Computed values

## AuBSe2 (#156), (0001) in-plane biaxial strain of -3%
rSCAN results
density of states N(E) averaged over approximately EF ± 0.2 eV: 0.213 states/eV per atom

## CoPt2NiSi2 (#160), at 6 GPa
DFT (PBEsol) results
density of states N(E) averaged over approximately EF ± 0.2 eV: 0.639 states/eV per atom

## ditungsten nitride (#162), (0001) in-plane biaxial strain of -1%
DFT (PBEsol) results
remark: doubtful
density of states N(E) averaged over approximately EF ± 0.2 eV: 0.584 states/eV per atom

## ErPt5 (#191), uniaxially strained by -2.4% along [11-20], zero transverse strain
DFT (PBEsol) results
density of states N(E) averaged over approximately EF ± 0.2 eV: 1.331 states/eV per atom
spin polarization ratio near the Fermi energy: -51.27 %
largest local magnetic moment (spin contribution): 2.564 Bohr magnetons
strain energy: -1.563 meV per atom
stress along the uniaxial loading direction (positive for tension): -8.382 GPa

## GeSiCSn (R3m), +2% uniaxial strain along [0001]
DFT (LDA) results
density of states N(E) averaged over approximately EF ± 0.2 eV: 0.050 states/eV per atom
strain energy: 5.006 meV per atom
stress along the uniaxial loading direction (positive for tension): 4.413 GPa

## PtSnO2 (R-3m), on the lattice of PtCoO2
DFT (r2SCAN) results
density of states N(E) averaged over approximately EF ± 0.2 eV: 0.313 states/eV per atom
average Fermi velocity: 5.351 10⁵ m/s

## ThCr2Si2-type LaCo2P2 (#139)
DFT (r2SCAN) results
density of states N(E) averaged over approximately EF ± 0.2 eV: 0.783 states/eV per atom

## Pd2CuSn (#187)
rSCAN results
density of states N(E) averaged over approximately EF ± 0.2 eV: 0.380 states/eV per atom
average Fermi velocity: 6.712 10⁵ m/s